At the DFT-r2SCAN level, LuGaO3 (P63cm) (remark: without LO-TO splitting) shows a highest optical phonon frequency at Γ of 721 1/cm.
At the r²SCAN+rVV10 level, Ca3Sb2 (#164) shows an rms displacement of Ca along c at 298 K of 0.163 Å, an rms displacement of Ca perpendicular to c at 298 K of 0.124 Å, an rms displacement of Sb along c at 298 K of 0.147 Å and an rms displacement of Sb perpendicular to c at 298 K of 0.111 Å.